Simulation summary

| crystal | space group | theory | result |
|---|---|---|---|
| C₁₄H₁₈MgO | C2/c | r²SCAN+rVV10 | electrons per atom (filled shells, H 1s) 0.7; band centre from the valence band top (filled shells, H 1s) -6.07 eV; electrons per atom (filled shells, C 2p) 3.0; band centre from the valence band top (filled shells, C 2p) -4.71 eV; electrons per atom (filled shells, O 2p) 4.5; band centre from the valence band top (filled shells, O 2p) -5.10 eV |
| Re6IrPd | P-6m2 | r²SCAN | electrons per atom (filled shells, Re 5d) 5.9; band centre from the Fermi level (filled shells, Re 5d) -3.17 eV; electrons per atom (filled shells, Ir 5d) 7.8; band centre from the Fermi level (filled shells, Ir 5d) -3.47 eV; electrons per atom (filled shells, Pd 4d) 9.0; band centre from the Fermi level (filled shells, Pd 4d) -4.17 eV |
| VRhPt14 | P4/mmm | r²SCAN | electrons per atom (filled shells, V 3d) 3.7; band centre from the Fermi level (filled shells, V 3d) -2.37 eV; electrons per atom (filled shells, Rh 4d) 8.2; band centre from the Fermi level (filled shells, Rh 4d) -2.77 eV; electrons per atom (filled shells, Pt 5d) 8.9; band centre from the Fermi level (filled shells, Pt 5d) -3.54 eV |
| Y₂SnSe₄ (yttrium tin selenide) | C2/m | r²SCAN+rVV10 | electrons per atom (filled shells, Y 4d) 1.8; electrons per atom (filled shells, Sn 5s) 1.9; band centre from the valence band top (filled shells, Sn 5s) -5.72 eV; electrons per atom (filled shells, Sn 5p) 1.6; electrons per atom (filled shells, Se 4p) 4.7; band centre from the valence band top (filled shells, Se 4p) -2.66 eV |
| RbK₂Cu₃Sb₂ (rubidium potassium copper antimonide) | R-3m | r²SCAN+rVV10 | electrons per atom (filled shells, Sb 5s) 1.7; band centre from the valence band top (filled shells, Sb 5s) -8.56 eV; electrons per atom (filled shells, Sb 5p) 4.4; band centre from the valence band top (filled shells, Sb 5p) -1.59 eV |
| Ca₂Ni₄ZnGe₃ (calcium nickel zinc germanide) | P-4m2 | r²SCAN | electrons per atom (filled shells, Ni 3d) 9.0; band centre from the Fermi level (filled shells, Ni 3d) -1.96 eV; electrons per atom (filled shells, Zn 3d) 10; band centre from the Fermi level (filled shells, Zn 3d) -7.45 eV; electrons per atom (filled shells, Ge 4s) 1.6; band centre from the Fermi level (filled shells, Ge 4s) -9.05 eV |
| Sr6Bi2SbN | P21/c | r²SCAN+rVV10 | electrons per atom (filled shells, Sb 5p) 5.0; band centre from the valence band top (filled shells, Sb 5p) -0.88 eV; electrons per atom (filled shells, N 2p) 4.9; band centre from the valence band top (filled shells, N 2p) -1.33 eV |
| BaPtGa4 | Pmma | r²SCAN | electrons per atom (filled shells, Ga 4p) 2.2; band centre from the Fermi level (filled shells, Ga 4p) -3.55 eV |
| BaTeSe₂ | C222 | r²SCAN+rVV10 | electrons per atom (filled shells, Ba 5p) 6.0; band centre from the Fermi level (filled shells, Ba 5p) -13.16 eV; electrons per atom (filled shells, Te 5s) 1.9; band centre from the Fermi level (filled shells, Te 5s) -11.26 eV; electrons per atom (filled shells, Te 5p) 4.1; band centre from the Fermi level (filled shells, Te 5p) -2.88 eV |
| Ca-Ir-In compound CaIrIn₆ | P4/mmm | r²SCAN | electrons per atom (filled shells, Ir 5d) 8.2; band centre from the Fermi level (filled shells, Ir 5d) -2.38 eV; electrons per atom (filled shells, In 5s) 1.1; band centre from the Fermi level (filled shells, In 5s) -5.82 eV; electrons per atom (filled shells, In 5p) 2.1; band centre from the Fermi level (filled shells, In 5p) -3.17 eV |
| RePOCl8 | Pnma | r²SCAN+rVV10 | electrons per atom (filled shells, Cl 3p) 5.2; band centre from the valence band top (filled shells, Cl 3p) -3.23 eV |
| MnPt₇Sb₂ (manganese platinum antimonide) | I4/mmm | r²SCAN | electrons per atom (filled shells, Sb 5p) 3.2; band centre from the Fermi level (filled shells, Sb 5p) -4.87 eV |
| Fe-Rh-Cu compound FeRh₂Cu | P4/mmm | r²SCAN | electrons per atom (filled shells, Fe 3d) 6.4; band centre from the Fermi level (filled shells, Fe 3d) -3.57 eV; electrons per atom (filled shells, Rh 4d) 8.4; band centre from the Fermi level (filled shells, Rh 4d) -2.52 eV; electrons per atom (filled shells, Cu 3d) 9.7; band centre from the Fermi level (filled shells, Cu 3d) -2.43 eV |
| C13H13CuN3O3 | P21 | r²SCAN+rVV10 | electrons per atom (filled shells, N 2p) 3.2; band centre from the valence band top (filled shells, N 2p) -5.24 eV; electrons per atom (filled shells, H 1s) 0.7; band centre from the valence band top (filled shells, H 1s) -5.98 eV; electrons per atom (filled shells, Cu 3d) 9.3; band centre from the valence band top (filled shells, Cu 3d) -2.10 eV |
| PtAuSn2 | P-3m1 | r²SCAN | electrons per atom (filled shells, Pt 5d) 9.1; band centre from the Fermi level (filled shells, Pt 5d) -3.80 eV; electrons per atom (filled shells, Au 5d) 9.6; band centre from the Fermi level (filled shells, Au 5d) -5.20 eV; electrons per atom (filled shells, Sn 5s) 1.6; band centre from the Fermi level (filled shells, Sn 5s) -7.46 eV |
| C₂₀H₁₄MnO₁₀ | P-1 | r²SCAN+rVV10 | electrons per atom (filled shells, O 2p) 4.5; band centre from the valence band top (filled shells, O 2p) -5.56 eV |
| Ti₄CBi₂ | Pbam | r²SCAN | electrons per atom (filled shells, Ti 3d) 2.9; band centre from the Fermi level (filled shells, Ti 3d) -1.90 eV; electrons per atom (filled shells, C 2p) 3.4; band centre from the Fermi level (filled shells, C 2p) -3.76 eV; electrons per atom (filled shells, Bi 6s) 1.7; band centre from the Fermi level (filled shells, Bi 6s) -11.71 eV |
| C6H7N3OS | P-1 | r²SCAN+rVV10 | electrons per atom (filled shells, N 2p) 3.6; band centre from the valence band top (filled shells, N 2p) -5.87 eV; electrons per atom (filled shells, S 3p) 4.4; band centre from the valence band top (filled shells, S 3p) -1.40 eV |
| Ca-Pt-In compound Ca₃PtIn₅ | P-62m | r²SCAN | electrons per atom (filled shells, Pt 5d) 9.1; band centre from the Fermi level (filled shells, Pt 5d) -3.15 eV; electrons per atom (filled shells, In 5s) 1.3; band centre from the Fermi level (filled shells, In 5s) -5.56 eV; electrons per atom (filled shells, In 5p) 2.5; band centre from the Fermi level (filled shells, In 5p) -2.27 eV |
| Ti₆Bi₂As (titanium bismuth arsenide) | P-62m | r²SCAN | electrons per atom (filled shells, Ti 3d) 3.0; band centre from the Fermi level (filled shells, Ti 3d) -1.60 eV; electrons per atom (filled shells, Bi 6s) 1.6; band centre from the Fermi level (filled shells, Bi 6s) -12.09 eV; electrons per atom (filled shells, Bi 6p) 3.8; band centre from the Fermi level (filled shells, Bi 6p) -3.85 eV |
| C18H30N12NiO8S6 | P-1 | r²SCAN+rVV10 | electrons per atom (filled shells, Ni 3d) 8.7; band centre from the valence band top (filled shells, Ni 3d) -1.18 eV; electrons per atom (filled shells, C 2p) 2.6; band centre from the valence band top (filled shells, C 2p) -5.36 eV; electrons per atom (filled shells, O 2p) 4.9; band centre from the valence band top (filled shells, O 2p) -4.23 eV |
| C₉H₅ClFNO₂S | P2₁/c | r²SCAN+rVV10 | electrons per atom (filled shells, N 2p) 3.6; band centre from the valence band top (filled shells, N 2p) -3.48 eV; electrons per atom (filled shells, S 3p) 1.7; band centre from the valence band top (filled shells, S 3p) -7.34 eV; electrons per atom (filled shells, Cl 3p) 5.2; band centre from the valence band top (filled shells, Cl 3p) -2.93 eV |
| Y-Ru-Cu-Zn compound Y₄RuCu₂Zn | R-3m | r²SCAN | electrons per atom (filled shells, Zn 3d) 9.9; band centre from the Fermi level (filled shells, Zn 3d) -7.24 eV |
| Pb₂TiVO₆ (lead titanium vanadium oxide) | I4mm | r²SCAN+U | electrons per atom (filled shells, Pb 6s) 1.8; band centre from the valence band top (filled shells, Pb 6s) -6.13 eV; electrons per atom (filled shells, Pb 6p) 0.9; band centre from the valence band top (filled shells, Pb 6p) -4.10 eV; electrons per atom (filled shells, Ti 3d) 2.0; band centre from the valence band top (filled shells, Ti 3d) -4.10 eV |
| Hf6CO | P-31c | r²SCAN | electrons per atom (filled shells, Hf 5d) 2.9; band centre from the Fermi level (filled shells, Hf 5d) -1.85 eV; electrons per atom (filled shells, C 2p) 3.3; band centre from the Fermi level (filled shells, C 2p) -3.63 eV; electrons per atom (filled shells, O 2p) 4.8; band centre from the Fermi level (filled shells, O 2p) -7.29 eV |
| SrAg₂SnF₈ (strontium silver tin fluoride) | P2/m | r²SCAN | electrons per atom (filled shells, Ag 4d) 10; band centre from the valence band top (filled shells, Ag 4d) -0.93 eV; electrons per atom (filled shells, Sn 5s) 0.5; band centre from the valence band top (filled shells, Sn 5s) -8.41 eV; electrons per atom (filled shells, Sn 5p) 0.7; band centre from the valence band top (filled shells, Sn 5p) -6.15 eV |
| C2H3KN8O2 | P-1 | r²SCAN+rVV10 | electrons per atom (filled shells, K 3p) 6.0; band centre from the valence band top (filled shells, K 3p) -11.62 eV; electrons per atom (filled shells, C 2p) 2.0; band centre from the valence band top (filled shells, C 2p) -6.48 eV; electrons per atom (filled shells, O 2p) 4.5; band centre from the valence band top (filled shells, O 2p) -3.50 eV |
| BiSrBaSbO₆ | P-1 | r²SCAN | electrons per atom (filled shells, Sb 5s) 0.7; band centre from the valence band top (filled shells, Sb 5s) -8.37 eV; electrons per atom (filled shells, Sb 5p) 1.1; band centre from the valence band top (filled shells, Sb 5p) -5.02 eV; electrons per atom (filled shells, O 2p) 5.2; band centre from the valence band top (filled shells, O 2p) -2.75 eV |
| LiAs (lithium arsenide) | P2₁/c | r²SCAN | electrons per atom (filled shells, As 4s) 1.7; band centre from the valence band top (filled shells, As 4s) -10.84 eV; electrons per atom (filled shells, As 4p) 3.9; band centre from the valence band top (filled shells, As 4p) -3.00 eV |
| C16H24Cl2N2O4 | P-1 | r²SCAN+rVV10 | electrons per atom (filled shells, C 2p) 2.7; band centre from the valence band top (filled shells, C 2p) -5.60 eV; electrons per atom (filled shells, H 1s) 0.6; band centre from the valence band top (filled shells, H 1s) -5.91 eV; electrons per atom (filled shells, O 2p) 4.6; band centre from the valence band top (filled shells, O 2p) -3.69 eV |
| Ti-Co-Pd-Ga compound TiCoPdGa | F-43m | r²SCAN | electrons per atom (filled shells, Ti 3d) 2.9; band centre from the Fermi level (filled shells, Ti 3d) -2.42 eV; electrons per atom (filled shells, Co 3d) 7.8; band centre from the Fermi level (filled shells, Co 3d) -2.59 eV; electrons per atom (filled shells, Pd 4d) 9.2; band centre from the Fermi level (filled shells, Pd 4d) -4.36 eV |
| BaPd2GaAl2 | Cmcm | r²SCAN | electrons per atom (filled shells, Ga 4p) 2.4; band centre from the Fermi level (filled shells, Ga 4p) -2.96 eV; electrons per atom (filled shells, Al 3p) 2.3; band centre from the Fermi level (filled shells, Al 3p) -2.95 eV |